crystal & case & functional & remark & lower limit of log10 of the uptake-rate ratio Ru(0001)/SiOCH at 250 °C & lower limit of log10 of the uptake-rate ratio Ru(0001)/SiOCH at 350 °C & upper estimate of log10 of the uptake rate on Ru(0001) relative to SiOCH at 250 °C & upper estimate of log10 of the uptake rate on Ru(0001) relative to SiOCH at 350 °C \\
\hline
bare Ru(0001) versus methylated amorphous SiO$_2$ (a model of SiOCH), with 2.8 Si-CH$_3$ and 1.4 OH per nm² & initial uptake of tricarbonyl(trimethylenemethane)ruthenium after the inhibitor thiophene (100 Pa; a layer with a one-molecule gap in each cell wherever it stays), precursor at 10 Pa & transition-state theory on rev-vdW-DF2//r²SCAN+rVV10 (no better than guessing on published processes) & this method missed its lab check on sticking probabilities; first steps on ideal surfaces, not a film's selectivity; one patch of a glass that a learned potential made; the limits are for a further step that takes 1 s or no time; the slab may have a lower form; this approach missed its lab check on selectivity; uptake on Ru(0001) is rough; uptake on SiOCH may be too low & 7.6 & 6.4 & 10.0 & 10.5 \\